{"formula": "Li2MgHgF6", "sg": "#146", "xc": "QSGW", "calculated Eg [eV]": 8.28}
{"formula": "CsRbNaAlH6", "sg": "#216", "xc": "PBEsol", "calculated Eg [eV]": 2.11}